Simulation summary

With hybrid DFT (HSE06), we obtain for interstitial oxygen in amorphous indium gallium zinc oxide (In:Ga:Zn = 4:1:1) (site with a peroxo group for q = 0, binding Zn (2.01 Å) and two In (2.21, 2.65 Å) through one O, and two In (2.20, 2.26 Å) through the other) (remark: a learned potential made the glass; not checked against measurements, and a related check on crystals missed; a single hole may be bound too weakly; one site in one model; includes a lasting rearrangement of the glass) an E_c − ε(0/−) of -0.21 eV, an E_c − ε(−/2−) of 0.78 eV, an acceptor ionization energy (0/−) of 2.50 eV and an ε(−/2−) − E_v of 1.51 eV.